Simulation summary

compound  symmetry  case  theory  result
BiGaBa6O2  P4/mmm  -  r2SCAN  density of electronic states g(E) within roughly 0.4 eV on either side of the Fermi level 0.381 states/eV per atom
Pt3Pd3Si2Ge  Pm  -  PET-OMat-S (machine-learned potential)  compression modulus 182 GPa
Zr2CN  P4/mmm  substitutional Hf impurity at the Zr site (Hf_Zr) (next to 5 C and 1 N), dopant: Hf, 16.7%  WC  density of electronic states g(E) within roughly 0.4 eV on either side of the Fermi level 0.257 states/eV per atom
B5N3As2  R3m  neutral N vacancy (V_N) (site 3 of 3), 40-atom simulation cell  PBE  density of electronic states g(E) within roughly 0.4 eV on either side of the Fermi level 0.055 states/eV per atom